1. NbFe2Sb (space group P2_1/c): r2SCAN+rVV10 average volume per atom 15.8 Å3/atom